We ran DFT (r2SCAN) on CdHf5 in P-62m and found that its energy of formation is 0.0 eV per atom.

When CGe4NbSi4 in R3m is calculated with r²SCAN+rVV10 (remark: doubtful: it includes the strain energy of another functional's geometry), the energy of formation is 0.3 eV per atom.

We ran hybrid DFT (HSE06) on Mg2O4Si in I4/mmm and found that its computed band gap is 5.2 eV. As measured, Mg2O4Si (forsterite, Pnma) has a band gap of 8.7 eV (300 K, normal-incidence specular reflectance).

We ran MACE-MPA-0 (machine-learned potential) on ReS8V2W in Pmm2 (remark: doubtful: it includes the strain energy of another functional's geometry) and found that its energy of formation is -0.7 eV per atom.